Simulation summary

When a surface Hf atom (bonded to 6 O and H; 1.0 Å below the adsorbate-free surface's top heavy atom) beside reacted SiHMe3 (split into C3H9Si (on Hf and O) and H (on Hf)) on clean monoclinic HfO$_2$(001) surface (θ = 0.95 nm⁻²) is calculated with HSE06 ΔSCF on r2SCAN+rVV10 geometries (remark: its lab check passed, but had no case like this; the surface is metastable, as it has a lower form; its calibration, in a metal, may not carry over; other products may be lower; less sure for a transition metal in a compound), the core-level Hf 4f7/2 binding energy (from the vacuum level of the adsorbate-free surface, calibrated to one measured line) is 21.84 eV.